Simulation summary

compound  symmetry  functional  energy of formation [eV/atom]
Bi3O  P63/mcm  TM  -0.36
BiPbAsO5  P-1  hybrid DFT (HSE06)  -1.30